Computed values

Compound & Space group & Method & Remark & Result \\
\hline
VGa$_3$O$_7$ & R3m & HSE06 & doubtful & electron effective mass 4.98 mₑ \\
C$_4$O$_6$ & P2$_1$/c & rVV10 & - & formation enthalpy -0.8 eV/atom \\